Formula & Space group & Theory & Depth of the opposite-spin VBM below the overall VBM [eV] & Spin splitting between the conduction band edges [eV] \\
\hline
pyrochlore Dy$_2$V$_2$O$_7$ & - & r2SCAN+U & 1.30 & 1.01 \\
MgTi$_2$O$_4$ & P1, No. 1 & r2SCAN+U & 3.42 & 0.31 \\
CrSb$_3$(PO$_4$)$_6$ & R3, No. 146 & r2SCAN+U & 1.04 & 0.00 \\
NaCrP$_2$Se$_6$ & C2, No. 5 & r2SCAN+rVV10 & 0.41 & 0.80 \\